Compound, Symmetry, Method, E_f [eV/atom]
tetragonal AgIn4, I4/mmm, DFT-r2SCAN, 0.0
trigonal AsNaSeTe, P3m1, DFT-PBEsol, -0.2